Calculated properties

formula; space group; system; functional; remark; result
Nb3Co; Pm-3n; -; LDA; -; density of states within about 0.2 eV of the Fermi level 0.882 states/eV per atom
HfMoSi; P-62m; fixed TaMoSi cell; LDA (VWN); -; density of states within about 0.2 eV of the Fermi level 0.917 states/eV per atom
CrMn2Ga; Fm-3m; -; r2SCAN+SOC; doubtful: the run may have ended in a false, metastable or unconverged electronic or spin state; "density of states within about 0.2 eV of the Fermi level 0.860 states/eV per atom; largest spin moment on one atom 3.819 μB; largest orbital moment on one atom, in size 0.021 μB"
ScZn3; Pm-3m; -; HSE06; -; "density of states within about 0.2 eV of the Fermi level 0.669 states/eV per atom; mean Fermi velocity 5.742 10⁵ m/s"
ZrAu5P; P4/mmm; -; r2SCAN+SOC; -; density of states within about 0.2 eV of the Fermi level 0.540 states/eV per atom
Sr2CuSi; R3m; -; PBEsol; -; "density of states within about 0.2 eV of the Fermi level 0.812 states/eV per atom; shear modulus (Hill average) 12.15 GPa; Young's modulus (Hill average) 31.28 GPa; elastic constant C11 64.38 GPa; elastic constant C12 10.37 GPa; elastic constant C13 8.92 GPa"
LaPtNiAl; R3m; -; LDA; -; "density of states within about 0.2 eV of the Fermi level 0.567 states/eV per atom; mean Fermi velocity 4.609 10⁵ m/s"
ZrAu3; P63/mmc; -; r2SCAN; -; density of states within about 0.2 eV of the Fermi level 0.633 states/eV per atom